1. reaction Rh(Me-amd)(CO)* → Rh(Me-amd)* + CO* on Si-terminated MnP-type RhSi(011) (axes b < a < c) precovered with 15.2 Si per nm², 1.58 nm² cell, Me-amd: N,N'-dimethylacetamidinate: rev-vdW-DF2 (remark: the barrier may be far too high, as the path may not begin at the reactant's lowest pose; the surface itself rearranges) Rh-C distance in the transition state (breaking bond) 3.03 Å, magnitude of the transition state's imaginary frequency (rigid slab) 125 cm-1, net Bader charge on the adsorbate in the transition state -1.94 e, zero-point correction to the forward barrier -0.04 eV
2. the reaction Rh(EtCp)(chd)* → Rh(chd)* + (EtCp)* on Rh(211) precovered with 11.2 H per nm², 1.78 nm² cell, chd: 1,3-cyclohexadiene: rev-vdW-DF2 (remark: the saddle has no imaginary mode on a rigid slab; an earlier saddle may be higher) Rh-C distance in the transition state (breaking bond) 2.84 Å, net Bader charge on the adsorbate in the transition state 0.01 e, zero-point correction to the forward barrier -0.07 eV